hcp Zn (P63/mmc), (0001) surface; DFT-r2SCAN; γ_surf 0.4 J/m² [lab value: surface energy 0.575 J/m² (hcp, single crystal, (0001) face, cleavage)]